DFT results

crystal	symmetry	theory	result
C$_{9}$H$_{7}$NO	P2$_{1}$/c, monoclinic	r2SCAN+rVV10	minimum H–O interatomic distance 1.00 Å; minimum C–H interatomic distance 1.08 Å; minimum C–N interatomic distance 1.16 Å; distance between nearest carbon atoms 1.36 Å
C$_{14}$H$_{12}$BBrF$_{4}$O$_{2}$	P$\bar{1}$, triclinic	r2SCAN+rVV10	minimum C–H interatomic distance 1.08 Å; minimum C–O interatomic distance 1.22 Å; distance between nearest carbon atoms 1.38 Å; minimum B–F interatomic distance 1.40 Å; minimum C–Br interatomic distance 1.93 Å